First-principles data

Al3La2Br15 [R32] | hybrid DFT (HSE06) | computed min. direct gap 4.99 eV
CuMgAs [P4/nmm] | HSEsol | computed min. direct gap 0.43 eV | ρ 5.58 g/cm^3 | energy relative to the most stable decomposition products 6 meV/atom
Na5KO3 [P3m1] | hybrid DFT (HSE06) | computed min. direct gap 2.64 eV | ρ 2.38 g/cm^3 | energy relative to the most stable decomposition products 32 meV/atom
spinel In2CdSe4 [Fd-3m] | hybrid DFT (HSE06) | computed min. direct gap 1.28 eV; vs observed: In2CdSe4 (α, P-42m): smallest direct gap 1.64 eV (optical absorption)
Ba3Se4I2 [C2/c] | hybrid DFT (HSE06) | computed min. direct gap 2.71 eV
AgLiF4 [C2/m] | hybrid DFT (HSE06) | computed min. direct gap 3.20 eV
HgAg2O2 [P41212] | hybrid DFT (HSE06) | computed min. direct gap 1.46 eV | ρ 8.63 g/cm^3 | energy relative to the most stable decomposition products 9 meV/atom
SnMgNa2 [F-43m] | DFT (r2SCAN) | computed min. direct gap 0.67 eV
ordered Cs0.25K0.75F [I4132] | hybrid DFT (HSE06) | computed min. direct gap 7.66 eV | ρ 3.14 g/cm^3 | energy relative to the most stable decomposition products 20 meV/atom
Hg3As2O6 [P-31m] | hybrid DFT (HSE06) | computed min. direct gap 2.49 eV
SiH3F [Cmc21] | hybrid DFT (HSE06) | computed min. direct gap 7.39 eV
Hg3B2O6 [R-3c] | r2SCAN+rVV10 | computed min. direct gap 2.99 eV